Compound & Symmetry & Theory & Enthalpy of formation [eV atom⁻¹] \\
\hline
ZrWN2 & P-6m2 & PBE & -0.76 \\
Cd2In3GaS8 & C2 & PBEsol & -0.60 \\